First-principles data

According to HISS, V_O with added S near the a-HfO2/a-In2O3 interface (in the amorphous In2O3, 6.5 Å away from interface 1) (remark: one site in one model; a metastable level in HSE06; the same calculation in HSE06 missed its lab check) has a (+1/0) charge transition level above the VBM of amorphous In2O3 of 1.27 eV.